{"compound": "SrPdP", "space_group": "P6₃/mmc, No. 194", "system": "arsenic substitutional on phosphorus (As_P), on 1 of 8 sublattice sites", "method": "PBEsol", "remark": "doubtful", "electronic DOS in a window of about ±0.4 eV centered on the Fermi energy [states/eV per atom]": 0.537}
{"compound": "MgWRh₆", "space_group": "P4/mmm, No. 123", "system": "neutral tungsten-on-rhodium antisite defect (W_Rh) (site 1 of 2), 32-atom supercell", "method": "r2SCAN", "electronic DOS in a window of about ±0.4 eV centered on the Fermi energy [states/eV per atom]": 0.757}
{"compound": "lautite (CuAsS)", "system": "tin substitutional on arsenic (Sn_As), on 1 of 16 sublattice sites", "method": "r2SCAN", "electronic DOS in a window of about ±0.4 eV centered on the Fermi energy [states/eV per atom]": 0.147}
{"compound": "V₃Co₁₃", "space_group": "Amm2, No. 38", "system": "neutral vacant cobalt site (Va_Co) (site 7 of 7), 32-atom supercell", "method": "WC", "remark": "doubtful", "electronic DOS in a window of about ±0.4 eV centered on the Fermi energy [states/eV per atom]": 1.274, "net μ_spin per cell [μ_B]": 20.35, "maximum site-projected spin moment [μ_B]": 1.441}